Relaxed structures from a DFT study of the reaction O-H* + In(NMe2)3 → O-In(NMe2)2* + HNMe2 (first ligand exchange) on hydroxylated α-Al2O3(0001), with 15.3 bridging OH per nm²

They can include metastable forms, forms that only their symmetry keeps from distorting, and reference structures, such as a clean host or a free molecule. Many lattices were held, and may come from another functional. Learned potentials proposed many of the starting structures, and made any amorphous part.

A slab (49 Al, 6 C, 39 H, 1 In, 3 N and 84 O atoms), relaxed in r2SCAN+rVV10 with the first 35 atoms held:
182
Lattice="12.5758 0 0 -6.2879 10.891 0 0 0 25" pbc="T T F"
Al 0.001 0 6
Al 8.085 1.556 6
Al 3.594 3.112 6
Al -0.897 4.668 6
Al 7.187 6.224 6
Al 2.696 7.78 6
Al -1.796 9.335 6
O 11.002 0.59 6.137
O 1.299 1.069 6.137
O 3.871 1.453 6.137
O 6.511 2.146 6.137
O 9.383 2.625 6.137
O -0.621 3.009 6.137
O 2.019 3.702 6.137
O 4.892 4.181 6.137
O 7.464 4.565 6.137
O -2.472 5.258 6.137
O 0.401 5.737 6.137
O 2.972 6.121 6.137
O 5.612 6.814 6.137
O -4.091 7.293 6.137
O -1.519 7.677 6.137
O 1.121 8.369 6.137
O 3.994 8.848 6.137
O 6.565 9.233 6.137
O -3.37 9.925 6.137
O -0.498 10.404 6.137
O 2.074 10.788 6.137
Al 5.39 1.038 7.002
Al 0.899 2.594 7.002
Al 8.984 4.149 7.002
Al 4.492 5.705 7.002
Al 0.001 7.261 7.002
Al -4.49 8.817 7.002
Al 3.594 10.373 7.002
Al 2.695 0.517 7.279
Al 10.782 2.076 7.277
Al 6.289 3.632 7.276
Al 1.797 5.188 7.28
Al -2.693 6.743 7.281
Al 5.39 8.298 7.278
Al 0.898 9.852 7.28
O 4.277 0.066 8.281
O 6.786 0.561 8.278
O 9.601 0.934 8.274
O -0.214 1.623 8.277
O 2.297 2.113 8.276
O 5.107 2.486 8.282
O 7.872 3.177 8.272
O 10.385 3.673 8.275
O 0.618 4.044 8.278
O 3.376 4.734 8.278
O 5.887 5.225 8.275
O 8.699 5.597 8.278
O -1.112 6.293 8.281
O 1.398 6.785 8.277
O 4.207 7.154 8.277
O 6.97 7.844 8.276
O -3.093 8.337 8.279
O -0.284 8.715 8.282
O 2.48 9.402 8.277
O 4.991 9.894 8.274
O -4.773 10.265 8.276
Al 8.09 1.557 9.134
Al 3.588 3.109 9.149
Al -6.285 10.887 9.148
Al -0.892 4.67 9.155
Al 7.184 6.222 9.151
Al 2.694 7.78 9.152
Al -1.797 9.333 9.159
Al 5.389 1.039 9.603
Al 0.897 2.594 9.607
Al 8.991 4.158 9.597
Al 4.485 5.709 9.603
Al -0.002 7.266 9.616
Al -4.495 8.809 9.61
Al 3.597 10.369 9.605
O 8.362 0.121 10.443
O 7.451 4.766 10.448
O 11.193 0.476 10.455
O 1.108 0.959 10.455
O 3.868 1.666 10.469
O 6.716 2.048 10.465
O 9.211 2.53 10.457
O -0.614 3.235 10.465
O 2.208 3.584 10.465
O 4.695 4.064 10.45
O -2.275 5.142 10.463
O 0.222 5.632 10.463
O 2.972 6.346 10.463
O 5.797 6.693 10.461
O 8.295 7.178 10.457
O -1.516 7.907 10.476
O 1.301 8.267 10.469
O 3.81 8.74 10.458
O 6.56 9.45 10.457
O -3.187 9.807 10.466
O -0.692 10.315 10.48
Al 6.266 3.627 11.339
Al 2.667 0.503 11.374
Al 10.805 2.072 11.394
Al 1.806 5.184 11.388
Al -2.697 6.734 11.41
Al 5.392 8.286 11.384
Al 0.895 9.875 11.41
Al 12.537 0.011 11.718
Al 8.153 1.546 11.683
Al 3.587 3.117 11.721
Al -0.909 4.693 11.725
Al 7.18 6.233 11.722
Al 2.668 7.818 11.716
Al -1.82 9.353 11.735
H 8.483 3.802 12.444
O 9.657 1.102 12.536
O 6.022 5.082 12.544
O 8.716 5.758 12.513
O 6.991 0.517 12.623
H 6.187 1.058 12.56
O -0.395 1.547 12.618
O 2.44 2.002 12.593
H 0.376 2.142 12.621
O 5.156 2.613 12.564
O 7.782 3.136 12.64
O -2.021 3.556 12.63
O 0.634 4.218 12.57
O 3.188 4.642 12.623
H 3.924 5.28 12.625
O -1.307 6.215 12.624
O 1.555 6.67 12.603
O 4.203 7.327 12.578
O 6.752 7.745 12.625
O -2.952 8.223 12.604
O -0.278 8.941 12.6
O 2.265 9.345 12.603
O 5.141 9.764 12.61
O -4.792 10.423 12.554
H 4.594 0.706 12.743
H -0.554 6.83 12.656
H 7.52 8.345 12.657
H 2.997 9.984 12.664
O -2.299 10.853 12.655
H -1.6 3.176 13.41
H 1.945 6.405 13.44
H -2.621 7.896 13.445
H 5.561 9.487 13.429
H 9.716 1.317 13.503
H 2.74 1.75 13.469
H 5.341 2.876 13.522
H 0.789 4.498 13.473
H 6.086 4.876 13.477
H 8.834 5.628 13.499
H 4.338 7.67 13.463
H -0.087 9.3 13.47
H -4.594 10.652 13.462
H 7.993 0.061 14.705
H 5.949 0.88 14.916
In 7.965 3.199 14.861
N 5.86 2.977 15.143
H -1.807 4.714 15.118
N 8.718 5.172 15.117
H 6.905 6.251 15.066
N 9.313 1.621 15.216
H 4.367 1.508 15.405
H 3.256 10.43 15.354
C 8.749 0.295 15.455
C 5.456 1.63 15.539
H 5.348 4.973 15.629
H -2.191 6.366 15.561
H 8.303 7.179 15.569
C -2.522 5.323 15.675
C 7.825 6.19 15.654
H 4.037 3.802 15.786
C 5.118 3.95 15.935
H 11.194 1.074 15.962
H 10.896 2.816 15.952
C 10.427 1.846 16.125
H 8.317 0.179 16.465
H 5.673 1.402 16.595
H -2.448 5.072 16.747
H 7.558 6.05 16.715
H 5.311 3.872 17.019
H 10.141 1.797 17.191

A slab (49 Al, 4 C, 32 H, 1 In, 2 N and 84 O atoms), relaxed in r2SCAN+rVV10 with the first 35 atoms held:
172
Lattice="12.5758 0 0 -6.2879 10.891 0 0 0 25" pbc="T T F"
Al 0.001 0 6
Al 8.085 1.556 6
Al 3.594 3.112 6
Al -0.897 4.668 6
Al 7.187 6.224 6
Al 2.696 7.78 6
Al -1.796 9.335 6
O 11.002 0.59 6.137
O 1.299 1.069 6.137
O 3.871 1.453 6.137
O 6.511 2.146 6.137
O 9.383 2.625 6.137
O -0.621 3.009 6.137
O 2.019 3.702 6.137
O 4.892 4.181 6.137
O 7.464 4.565 6.137
O -2.472 5.258 6.137
O 0.401 5.737 6.137
O 2.972 6.121 6.137
O 5.612 6.814 6.137
O -4.091 7.293 6.137
O -1.519 7.677 6.137
O 1.121 8.369 6.137
O 3.994 8.848 6.137
O 6.565 9.233 6.137
O -3.37 9.925 6.137
O -0.498 10.404 6.137
O 2.074 10.789 6.137
Al 5.391 1.038 7.002
Al 0.899 2.594 7.002
Al 8.984 4.149 7.002
Al 4.492 5.705 7.002
Al 0.001 7.261 7.002
Al -4.491 8.817 7.002
Al 3.594 10.373 7.002
Al 2.695 0.516 7.279
Al 10.779 2.073 7.28
Al 6.291 3.631 7.277
Al 1.797 5.191 7.276
Al -2.694 6.744 7.277
Al 5.39 8.298 7.28
Al 0.9 9.854 7.278
O 4.272 0.072 8.283
O 6.785 0.56 8.277
O 9.601 0.932 8.277
O -0.214 1.621 8.283
O 2.295 2.116 8.285
O 5.106 2.488 8.282
O 7.872 3.175 8.28
O 10.386 3.667 8.279
O 0.617 4.041 8.281
O 3.38 4.729 8.272
O 5.892 5.222 8.275
O 8.704 5.596 8.277
O -1.118 6.293 8.273
O 1.396 6.786 8.27
O 4.212 7.155 8.269
O 6.974 7.844 8.277
O -3.095 8.34 8.275
O -0.289 8.716 8.273
O 2.48 9.404 8.274
O 4.991 9.893 8.275
O -4.776 10.268 8.281
Al 3.595 3.116 9.138
Al -0.9 4.672 9.147
Al 7.194 6.219 9.149
Al 8.09 1.551 9.152
Al 2.698 7.784 9.157
Al -1.8 9.335 9.15
Al 6.284 10.884 9.154
Al 5.389 1.039 9.607
Al 0.896 2.59 9.603
Al 8.988 4.144 9.611
Al 4.502 5.714 9.595
Al -0.005 7.277 9.599
Al -4.5 8.809 9.611
Al 3.589 10.363 9.613
O 0.197 5.628 10.431
O 2.971 6.336 10.41
O 1.302 8.267 10.446
O 8.358 0.126 10.458
O 11.186 0.47 10.468
O 1.104 0.963 10.476
O 3.854 1.683 10.469
O 6.695 2.036 10.464
O 9.205 2.517 10.47
O -0.605 3.22 10.483
O 2.204 3.608 10.481
O 4.705 4.077 10.467
O 7.47 4.783 10.46
O -2.277 5.133 10.467
O 5.813 6.691 10.451
O 8.313 7.18 10.462
O -1.521 7.906 10.459
O 3.798 8.735 10.457
O 6.554 9.442 10.464
O -3.19 9.811 10.462
O -0.693 10.305 10.465
Al 1.784 5.266 11.306
Al 2.68 0.508 11.369
Al 10.789 2.062 11.4
Al 6.304 3.627 11.385
Al -2.673 6.733 11.386
Al 5.365 8.258 11.417
Al 0.901 9.852 11.381
Al 8.068 1.575 11.721
Al 3.595 3.129 11.693
Al -0.888 4.672 11.722
Al 7.181 6.241 11.712
Al -1.822 9.364 11.722
Al 6.24 10.846 11.723
Al 2.658 7.785 11.752
O 4.212 7.314 12.515
O -4.764 10.45 12.55
O 4.039 0.014 12.614
O 6.934 0.451 12.602
H 4.801 0.62 12.641
O 9.607 1.104 12.567
O 2.382 2.076 12.615
O 5.11 2.645 12.56
O 7.661 3.097 12.625
H 1.078 3.403 12.631
O -1.997 3.545 12.614
O 0.706 4.298 12.616
O 6.036 5.111 12.587
H 4.031 5.26 12.595
O 8.723 5.759 12.564
O -1.279 6.203 12.609
O 1.543 6.646 12.556
H -0.504 6.799 12.609
O 6.777 7.75 12.623
O -2.928 8.216 12.615
H 7.53 8.363 12.634
O -0.284 8.899 12.564
O 2.256 9.329 12.621
O 5.111 9.744 12.598
H 3.033 9.916 12.643
O -0.448 1.459 12.663
H 0.408 1.895 12.742
H 8.405 3.724 12.654
O 3.251 4.662 12.654
H 7.331 0.155 13.427
H -2.511 7.925 13.431
H 9.785 1.324 13.482
H 2.732 1.785 13.465
H 5.303 2.868 13.471
H -1.659 3.32 13.485
H 6.377 4.868 13.452
H 8.87 6.028 13.472
H 4.237 7.121 13.502
H -0.098 9.133 13.473
H 5.379 9.419 13.461
H -4.556 10.538 13.479
In 1.99 5.61 14.269
H 0.021 3.095 14.722
N 3.716 6.636 15.042
H 2.855 8.547 15.079
H 4.781 4.843 15.292
C -0.012 3.671 15.65
H -0.962 4.243 15.669
C 3.526 7.925 15.683
N 1.167 4.491 15.793
C 4.668 5.823 15.773
H 5.662 6.304 15.789
H 4.487 8.463 15.767
H -0.065 2.945 16.478
H 3.118 7.86 16.708
H 4.385 5.638 16.825
C 1.226 5.1 17.107
H 2.112 5.734 17.199
H 0.343 5.722 17.344
H 1.289 4.327 17.891

A slab (49 Al, 4 C, 32 H, 1 In, 2 N and 84 O atoms), relaxed in r2SCAN+rVV10 with the first 35 atoms held:
172
Lattice="12.5758 0 0 -6.2879 10.891 0 0 0 25" pbc="T T F"
Al 0.001 0 6
Al 8.085 1.556 6
Al 3.594 3.112 6
Al -0.897 4.668 6
Al 7.187 6.224 6
Al 2.696 7.78 6
Al -1.796 9.335 6
O 11.002 0.59 6.137
O 1.299 1.069 6.137
O 3.871 1.453 6.137
O 6.511 2.146 6.137
O 9.383 2.625 6.137
O -0.621 3.009 6.137
O 2.019 3.702 6.137
O 4.892 4.181 6.137
O 7.464 4.565 6.137
O -2.472 5.258 6.137
O 0.401 5.737 6.137
O 2.972 6.121 6.137
O 5.612 6.814 6.137
O -4.091 7.293 6.137
O -1.519 7.677 6.137
O 1.121 8.369 6.137
O 3.994 8.848 6.137
O 6.565 9.233 6.137
O -3.37 9.925 6.137
O -0.498 10.404 6.137
O 2.074 10.789 6.137
Al 5.391 1.038 7.002
Al 0.899 2.594 7.002
Al 8.984 4.149 7.002
Al 4.492 5.705 7.002
Al 0.001 7.261 7.002
Al -4.491 8.817 7.002
Al 3.594 10.373 7.002
Al 2.695 0.518 7.278
Al 10.781 2.075 7.28
Al 6.29 3.631 7.278
Al 1.795 5.187 7.278
Al -2.693 6.742 7.279
Al 5.39 8.299 7.28
Al 0.899 9.854 7.277
O 4.277 0.068 8.277
O 6.789 0.56 8.276
O 9.6 0.931 8.277
O -0.214 1.621 8.277
O 2.296 2.116 8.276
O 5.109 2.49 8.276
O 7.869 3.178 8.278
O 10.379 3.671 8.275
O 0.617 4.043 8.279
O 3.38 4.733 8.276
O 5.889 5.226 8.28
O 8.699 5.599 8.277
O -1.117 6.29 8.275
O 1.399 6.781 8.273
O 4.208 7.154 8.279
O 6.97 7.846 8.281
O -3.095 8.339 8.275
O -0.285 8.712 8.273
O 2.483 9.402 8.276
O 4.992 9.893 8.277
O -4.774 10.268 8.277
Al 0.002 0 9.149
Al 8.089 1.554 9.148
Al 3.594 3.112 9.133
Al -1.797 9.335 9.149
Al -0.903 4.667 9.157
Al 7.189 6.223 9.152
Al 2.694 7.778 9.15
Al 5.394 1.034 9.604
Al 0.898 2.6 9.61
Al 8.984 4.151 9.608
Al 4.49 5.708 9.608
Al -0.005 7.267 9.602
Al -4.493 8.817 9.609
Al 3.593 10.368 9.607
O 3.869 1.674 10.448
O 0.195 5.63 10.442
O 1.311 8.266 10.44
O 8.362 0.12 10.458
O 11.188 0.474 10.464
O 1.114 0.968 10.465
O 6.699 2.032 10.462
O 9.194 2.517 10.46
O -0.628 3.225 10.452
O 2.22 3.602 10.468
O 4.711 4.077 10.473
O 7.464 4.789 10.463
O -2.288 5.137 10.47
O 2.971 6.328 10.464
O 5.797 6.699 10.471
O 8.298 7.185 10.463
O -1.522 7.903 10.456
O 3.81 8.737 10.465
O 6.566 9.458 10.464
O -3.186 9.815 10.462
O -0.684 10.298 10.459
Al 2.697 0.516 11.389
Al 10.775 2.073 11.373
Al 6.308 3.629 11.386
Al 1.744 5.202 11.369
Al -2.688 6.733 11.381
Al 5.393 8.295 11.39
Al 0.902 9.845 11.379
Al 12.556 0.021 11.718
Al 8.065 1.568 11.716
Al 3.609 3.104 11.675
Al -0.896 4.675 11.748
Al 7.167 6.244 11.722
Al 2.673 7.788 11.718
Al -1.818 9.354 11.715
O 5.134 2.642 12.545
O 1.543 6.67 12.533
O 6.944 0.437 12.606
O 9.609 1.094 12.56
O -0.42 1.555 12.614
O 2.466 2.027 12.596
H 0.31 2.199 12.556
O 7.673 3.094 12.624
O -2.049 3.549 12.606
H 8.434 3.701 12.646
O 0.63 4.23 12.582
O 6.044 5.105 12.617
O 8.706 5.767 12.567
O -1.321 6.216 12.616
H -0.554 6.817 12.62
O 4.219 7.311 12.571
O 6.769 7.767 12.626
O -2.944 8.221 12.602
H 7.529 8.376 12.643
O -0.276 8.88 12.559
O 2.274 9.314 12.621
O 5.15 9.778 12.615
H 3.026 9.932 12.643
O -4.765 10.452 12.568
O -2.224 10.875 12.616
H 4.813 0.603 12.654
O 3.213 4.612 12.691
H 3.929 5.282 12.746
H 7.347 0.142 13.428
H -1.654 3.258 13.432
H 6.464 4.804 13.428
H -2.539 7.936 13.426
H 5.563 9.482 13.431
H 9.773 1.357 13.467
H 2.778 1.801 13.496
H 5.305 2.816 13.47
H 8.872 6.042 13.47
H 1.653 6.554 13.521
H 4.335 7.609 13.475
H -0.109 9.135 13.467
H -4.566 10.691 13.475
In 1.746 4.113 14.26
H 0.683 1.27 14.865
N 1.742 6.038 15.145
H -0.345 6.24 15.15
N 2.385 2.423 15.325
H 3.828 6.102 15.382
C 1.368 1.452 15.701
C 0.519 6.503 15.772
C 2.917 6.447 15.887
H 2.97 7.548 15.948
H 0.536 7.601 15.87
H 1.844 0.496 15.976
H 4.05 3.415 16.148
C 3.27 2.705 16.442
H 0.761 1.761 16.571
H 3.771 1.78 16.766
H 0.357 6.097 16.787
H 2.947 6.068 16.924
H 2.757 3.12 17.327

A slab (49 Al, 4 C, 32 H, 1 In, 2 N and 84 O atoms), relaxed in r2SCAN+rVV10 with the first 35 atoms held:
172
Lattice="12.5758 0 0 -6.2879 10.891 0 0 0 25" pbc="T T F"
Al 0.001 0 6
Al 8.085 1.556 6
Al 3.594 3.112 6
Al -0.897 4.668 6
Al 7.187 6.224 6
Al 2.696 7.78 6
Al -1.796 9.335 6
O 11.002 0.59 6.137
O 1.299 1.069 6.137
O 3.871 1.453 6.137
O 6.511 2.146 6.137
O 9.383 2.625 6.137
O -0.621 3.009 6.137
O 2.019 3.702 6.137
O 4.892 4.181 6.137
O 7.464 4.565 6.137
O -2.472 5.258 6.137
O 0.401 5.737 6.137
O 2.972 6.121 6.137
O 5.612 6.814 6.137
O -4.091 7.293 6.137
O -1.519 7.677 6.137
O 1.121 8.369 6.137
O 3.994 8.848 6.137
O 6.565 9.233 6.137
O -3.37 9.925 6.137
O -0.498 10.404 6.137
O 2.074 10.789 6.137
Al 5.391 1.038 7.002
Al 0.899 2.594 7.002
Al 8.984 4.149 7.002
Al 4.492 5.705 7.002
Al 0.001 7.261 7.002
Al -4.491 8.817 7.002
Al 3.594 10.373 7.002
Al 2.694 0.517 7.279
Al 10.78 2.073 7.28
Al 6.291 3.631 7.277
Al 1.797 5.191 7.276
Al -2.694 6.744 7.278
Al 5.39 8.298 7.279
Al 0.9 9.854 7.278
O 4.272 0.072 8.283
O 6.786 0.56 8.277
O 9.601 0.932 8.277
O -0.214 1.621 8.283
O 2.295 2.116 8.285
O 5.106 2.488 8.282
O 7.872 3.176 8.28
O 10.386 3.668 8.279
O 0.617 4.041 8.281
O 3.379 4.729 8.272
O 5.892 5.222 8.275
O 8.704 5.596 8.277
O -1.118 6.293 8.273
O 1.396 6.786 8.27
O 4.212 7.155 8.27
O 6.974 7.843 8.277
O -3.095 8.34 8.275
O -0.289 8.716 8.273
O 2.48 9.404 8.274
O 4.991 9.893 8.275
O -4.776 10.268 8.281
Al 3.596 3.116 9.139
Al -0.9 4.672 9.147
Al 7.193 6.219 9.15
Al 8.091 1.552 9.151
Al 2.698 7.784 9.157
Al -1.8 9.335 9.15
Al 6.284 10.884 9.154
Al 5.39 1.039 9.607
Al 0.896 2.59 9.603
Al 8.988 4.145 9.611
Al 4.502 5.714 9.596
Al -0.005 7.278 9.599
Al -4.5 8.808 9.61
Al 3.589 10.363 9.613
O 0.197 5.628 10.431
O 2.971 6.336 10.411
O 1.302 8.268 10.446
O 8.359 0.126 10.458
O 11.186 0.47 10.468
O 1.104 0.963 10.475
O 3.855 1.683 10.468
O 6.696 2.036 10.463
O 9.205 2.518 10.469
O -0.605 3.22 10.483
O 2.204 3.608 10.483
O 4.704 4.078 10.468
O 7.47 4.783 10.46
O -2.277 5.134 10.467
O 5.813 6.692 10.451
O 8.312 7.18 10.462
O -1.521 7.906 10.459
O 3.798 8.735 10.458
O 6.554 9.441 10.464
O -3.191 9.811 10.462
O -0.693 10.305 10.465
Al 1.784 5.267 11.306
Al 2.68 0.508 11.368
Al 10.789 2.062 11.4
Al 6.304 3.628 11.385
Al -2.673 6.733 11.387
Al 5.365 8.258 11.418
Al 0.901 9.852 11.382
Al 8.069 1.575 11.721
Al 3.594 3.129 11.694
Al -0.888 4.673 11.722
Al 7.181 6.241 11.713
Al -1.822 9.364 11.721
Al 6.24 10.846 11.722
Al 2.659 7.786 11.752
O 4.212 7.315 12.517
O 4.039 0.013 12.614
O 6.935 0.452 12.603
H 4.802 0.619 12.639
O 9.607 1.106 12.568
O 2.385 2.072 12.615
O 5.11 2.645 12.56
O 7.661 3.097 12.624
H 1.075 3.403 12.63
O -1.995 3.544 12.614
O 0.706 4.299 12.616
O 6.036 5.111 12.588
H 4.03 5.258 12.598
O 8.723 5.758 12.564
O -1.279 6.203 12.609
O 1.542 6.648 12.554
H -0.505 6.8 12.61
O 6.776 7.75 12.623
O -2.929 8.217 12.613
H 7.53 8.363 12.635
O -0.284 8.9 12.565
O 2.257 9.33 12.621
O 5.111 9.745 12.598
H 3.033 9.918 12.643
O -4.764 10.449 12.55
O -0.446 1.459 12.663
H 0.409 1.895 12.742
H 8.405 3.725 12.653
O 3.249 4.661 12.657
H 7.334 0.156 13.426
H -2.516 7.931 13.433
H 9.779 1.343 13.48
H 2.743 1.775 13.459
H 5.308 2.863 13.471
H -1.65 3.319 13.483
H 6.378 4.868 13.453
H 8.875 6.021 13.473
H 4.24 7.123 13.505
H -0.104 9.14 13.474
H 5.379 9.42 13.461
H -4.561 10.55 13.479
In 1.989 5.62 14.27
H 0.026 3.101 14.737
N 3.719 6.636 15.047
H 2.872 8.553 15.094
H 4.774 4.837 15.287
C -0.046 3.712 15.639
H -0.994 4.285 15.596
C 3.53 7.919 15.7
N 1.13 4.536 15.799
C 4.657 5.809 15.781
H 5.652 6.287 15.818
H 4.495 8.447 15.802
H -0.134 3.02 16.492
H 3.108 7.847 16.718
H 4.358 5.611 16.826
C 1.14 5.188 17.094
H 2.033 5.809 17.206
H 0.258 5.832 17.271
H 1.153 4.441 17.904

A slab (49 Al, 4 C, 32 H, 1 In, 2 N and 84 O atoms), relaxed in r2SCAN+rVV10 with the first 35 atoms held:
172
Lattice="12.5758 0 0 -6.2879 10.891 0 0 0 25" pbc="T T F"
Al 0.001 0 6
Al 8.085 1.556 6
Al 3.594 3.112 6
Al -0.897 4.668 6
Al 7.187 6.224 6
Al 2.696 7.78 6
Al -1.796 9.335 6
O 11.002 0.59 6.137
O 1.299 1.069 6.137
O 3.871 1.453 6.137
O 6.511 2.146 6.137
O 9.383 2.625 6.137
O -0.621 3.009 6.137
O 2.019 3.702 6.137
O 4.892 4.181 6.137
O 7.464 4.565 6.137
O -2.472 5.258 6.137
O 0.401 5.737 6.137
O 2.972 6.121 6.137
O 5.612 6.814 6.137
O -4.091 7.293 6.137
O -1.519 7.677 6.137
O 1.121 8.369 6.137
O 3.994 8.848 6.137
O 6.565 9.233 6.137
O -3.37 9.925 6.137
O -0.498 10.404 6.137
O 2.074 10.788 6.137
Al 5.39 1.038 7.002
Al 0.899 2.594 7.002
Al 8.984 4.149 7.002
Al 4.492 5.705 7.002
Al 0.001 7.261 7.002
Al -4.49 8.817 7.002
Al 3.594 10.373 7.002
Al 2.694 0.517 7.28
Al 10.779 2.073 7.28
Al 6.291 3.631 7.278
Al 1.797 5.191 7.276
Al -2.694 6.743 7.277
Al 5.389 8.298 7.28
Al 0.9 9.854 7.279
O 4.272 0.072 8.283
O 6.785 0.56 8.277
O 9.601 0.932 8.278
O -0.214 1.622 8.283
O 2.295 2.116 8.285
O 5.106 2.488 8.282
O 7.872 3.175 8.28
O 10.386 3.667 8.28
O 0.617 4.041 8.281
O 3.379 4.729 8.273
O 5.891 5.221 8.275
O 8.704 5.596 8.277
O -1.117 6.292 8.274
O 1.395 6.786 8.271
O 4.212 7.155 8.27
O 6.974 7.844 8.277
O -3.095 8.34 8.275
O -0.289 8.716 8.273
O 2.48 9.404 8.274
O 4.991 9.894 8.275
O -4.776 10.268 8.281
Al 3.595 3.117 9.139
Al -0.899 4.672 9.147
Al 7.193 6.219 9.149
Al 8.09 1.551 9.152
Al 2.698 7.784 9.157
Al -1.8 9.335 9.15
Al 6.284 10.885 9.155
Al 5.389 1.039 9.607
Al 0.896 2.591 9.604
Al 8.988 4.144 9.611
Al 4.501 5.715 9.597
Al -0.004 7.276 9.601
Al -4.501 8.809 9.61
Al 3.589 10.363 9.614
O 0.199 5.626 10.434
O 2.971 6.337 10.413
O 1.303 8.27 10.445
O 8.358 0.126 10.458
O 11.186 0.471 10.469
O 1.104 0.963 10.476
O 3.854 1.684 10.469
O 6.695 2.036 10.464
O 9.204 2.518 10.47
O -0.605 3.219 10.483
O 2.201 3.608 10.485
O 4.703 4.077 10.467
O 7.47 4.783 10.459
O -2.278 5.132 10.468
O 5.814 6.692 10.45
O 8.312 7.18 10.462
O -1.521 7.906 10.458
O 3.799 8.735 10.459
O 6.554 9.442 10.464
O -3.191 9.811 10.462
O -0.694 10.305 10.465
Al 1.786 5.266 11.317
Al 2.68 0.508 11.366
Al 10.787 2.062 11.4
Al 6.302 3.628 11.383
Al -2.674 6.733 11.385
Al 5.367 8.26 11.417
Al 0.9 9.853 11.383
Al 8.067 1.575 11.722
Al 3.591 3.13 11.695
Al -0.888 4.67 11.721
Al 7.181 6.241 11.711
Al -1.824 9.364 11.721
Al 6.241 10.849 11.724
Al 2.661 7.79 11.751
O 4.213 7.321 12.519
O -4.763 10.448 12.549
O 4.039 0.014 12.615
O 6.932 0.453 12.603
H 4.805 0.617 12.637
O 9.605 1.104 12.568
O 2.387 2.071 12.62
O 5.109 2.646 12.559
O 7.658 3.098 12.625
O -1.992 3.54 12.619
O 0.698 4.307 12.634
O 6.034 5.112 12.583
H 4.021 5.256 12.599
O 8.723 5.758 12.565
O -1.28 6.206 12.601
O 1.542 6.658 12.553
H -0.507 6.805 12.604
O 6.777 7.749 12.623
O -2.929 8.216 12.615
H 7.531 8.362 12.635
O -0.285 8.9 12.563
O 2.256 9.331 12.624
O 5.113 9.746 12.598
H 3.031 9.921 12.646
O -0.45 1.459 12.667
H 1.071 3.413 12.669
H 8.402 3.725 12.658
O 3.239 4.663 12.653
H 0.401 1.902 12.76
H 7.329 0.154 13.427
H 6.372 4.87 13.45
H -2.511 7.926 13.431
H 9.779 1.332 13.481
H 2.76 1.754 13.451
H 5.316 2.859 13.47
H -1.624 3.288 13.471
H 8.865 6.033 13.472
H 4.264 7.097 13.497
H -0.103 9.13 13.474
H 5.381 9.419 13.461
H -4.555 10.537 13.478
In 1.978 5.674 14.284
H -1.036 4.988 14.72
N 3.796 6.533 15.037
H 4.811 4.699 15.138
H 2.983 8.456 15.246
H -0.56 3.452 15.504
C -0.57 4.558 15.61
C 4.756 5.655 15.673
H 5.766 6.103 15.661
N 0.738 5.126 15.821
C 3.642 7.768 15.788
H 4.618 8.271 15.908
H -1.223 4.779 16.471
H 4.525 5.427 16.729
H 3.235 7.624 16.805
C 1.327 4.713 17.074
H 1.462 3.617 17.159
H 2.305 5.181 17.213
H 0.692 5.018 17.922
